## ZrNiSiH (P-6m2)
PBEsol results
phonon-limited resistivity along the most conductive direction at 300 K: 26.40 micro-ohm cm
ratio of the resistivity along the least conductive direction to that along the most conductive: 1.51
phonon contribution to the electrical resistivity at 77 K (Ziman formula): 4.78 micro-ohm cm
temperature coefficient of resistivity (TCR) due to electron-phonon scattering at 300 K: 0.40 % per K
electron momentum relaxation time at 300 K (Drude model): 6.5 fs
PBEsol plasma energy: 4.72 eV

## BeInGaSe₄ (I-4)
r2SCAN results
density: 5.02 g cm⁻³
energy above the convex hull of competing phases: 2 meV/atom
atomization energy per atom: 3.51 eV per atom